First-principles data

According to r2SCAN meta-GGA, Sc2Ag3Zn4 (space group P-3m1) has a ΔH$_f$ of -0.23 eV/atom. According to r2SCAN meta-GGA, trigonal CdPbTeO$_6$ (space group P$\bar{3}$1c, #163) has a ΔH$_f$ of -1.11 eV/atom. According to r2SCAN meta-GGA, Ac2IF5 (space group Immm) has a ΔH$_f$ of -4.10 eV/atom. At the r²SCAN+U level, Cu3GeCl2F6 (space group C2/m) shows a ΔH$_f$ of -1.76 eV/atom. According to r²SCAN+U, AmGe2VO7 (space group C2) has a ΔH$_f$ of -2.37 eV/atom. According to r²SCAN+rVV10, RbKHg2Cl6 (space group C2/c) has a ΔH$_f$ of -1.41 eV/atom. According to r²SCAN+rVV10, CsNa2CuBr4 (space group Cmcm) has a ΔH$_f$ of -1.49 eV/atom. According to r²SCAN+rVV10, Cs3KAg2Sb2 (space group Pm) has a ΔH$_f$ of -0.49 eV/atom. At the r2SCAN meta-GGA level, cubic calcium nickel germanide (Ca$_3$Ni$_6$Ge$_2$) (space group Im$\bar{3}$m, #229) shows a ΔH$_f$ of -0.33 eV/atom. According to r²SCAN+rVV10, tetragonal Rb$_2$AsI$_5$ (space group I4mm, #107) has a ΔH$_f$ of -0.94 eV/atom. According to r2SCAN meta-GGA, orthorhombic yttrium nickel sulfide (Y$_2$NiS) (space group Cmcm, #63) has a ΔH$_f$ of -1.32 eV/atom. According to r2SCAN meta-GGA, monoclinic bismuth vanadium oxide (Bi$_4$V$_2$O$_{11}$) (space group Cm, #8) has a ΔH$_f$ of -1.87 eV/atom. At the r2SCAN meta-GGA level, La2Rh4PtSb3 (space group P-4m2) shows a ΔH$_f$ of -0.86 eV/atom. At the r2SCAN meta-GGA level, orthorhombic Am$_2$O$_9$P$_2$ (space group Cmce, #64) shows a ΔH$_f$ of -2.72 eV/atom. According to r2SCAN meta-GGA, orthorhombic RbB$_3$O$_5$ (space group P2$_1$2$_1$2$_1$, #19) has a ΔH$_f$ of -2.58 eV/atom. According to r²SCAN+rVV10, La3SnO (space group C2/m) has a ΔH$_f$ of -1.63 eV/atom.